formula  symmetry  case  method  strain energy [meV atom⁻¹]  σ (uniaxial, tension positive) [GPa]
ordered Si0.5Ge0.5  No. 51  uniaxial [001] strain of -2.4%  GGA-PBE  4.075  -2.408
ordered InTe0.5S0.5  No. 46  uniaxial [100] strain of +2%  r2SCAN meta-GGA  2.171  1.194